Simulation summary

Within r2SCAN, palladium at the Σ13 (431)[-111] symmetric tilt boundary of face-centered cubic Cu (solute on the Cu site 1.6 Å away from the interface plane, boundary area of 0.98 nm² per solute atom) (remark: this method missed its lab check) is found to have an impurity segregation energy with respect to the substitutional position in bulk Cu (negative = attractive) of -0.19 eV.